Formula	Space group	System	Theory	Remark	A$_{iso}$(²⁹Si) [MHz]	Axial spin-dipolar term b of the ²⁹Si A-tensor (A∥ = a$_{iso}$ + 2b) [MHz]
diamond cubic Si	-	aluminum–platinum complex (AlSi–PtSi), charge 0, spin 1/2, about C1 symmetry, nucleus: Si with 4 Si at 2.35 to 2.36 Å, 3.78 Å from the atom with the most spin	r²SCAN on HSE06 geometries	the isotropic part lacks core polarization	-19.0	-3.57
β-Si$_{3}$N$_{4}$	-	platinum interstitial (Pt$_{\mathrm{i}}$), charge -1, spin 1/2, about C3h symmetry, nucleus: Si with 4 N at 1.76 to 1.78 Å, 2.58 Å from the atom with the most spin, mean of 3 alike	DD-PBE0 on HSE06 geometries	this charge is never the stable one; the isotropic part lacks core polarization	6.33	-2.79
zinc-blende SiGe	-	carbon interstitial (C$_{\mathrm{i}}$), an ordered alloy, charge -1, spin 1/2, about Cs symmetry, nucleus: Si with 1 C at 1.78 Å and 3 Ge at 2.37 to 2.51 Å, 2.79 Å from the atom with the most spin	DD-PBE0 on HSE06 geometries	the isotropic part lacks core polarization	-46.6	-0.65
4H-SiC	P6$_{3}$mc	carbon–hydrogen complex (C$_{\mathrm{Si}}$–H$_{\mathrm{i}}$), 4H polytype, charge 0, spin 1/2, on the hexagonal site of Si, about Cs symmetry, nucleus: Si with 4 C at 1.88 to 2.00 Å, 3.19 Å from the atom with the most spin	HSE06 hybrid DFT	the isotropic part lacks core polarization	-81.6	-6.35
alpha-quartz SiO2	P3221	vacancy of O, charge +1, spin 1/2, about C1 symmetry, nucleus: Si with 3 O at 1.62 Å, with the most spin	HSE06 hybrid DFT	this charge is never the stable one; the isotropic part lacks core polarization	-1170	-57.8
HfSiO4	I41/amd	Ge on Hf's site, charge -1, spin 1/2, about C2v symmetry, nucleus: Si with 4 O at 1.62 to 1.63 Å, 3.5 Å from the atom with the most spin, mean of 2 alike	DD-PBE0 on HSE06 geometries	this charge is never the stable one; the isotropic part lacks core polarization	-19.8	-1.96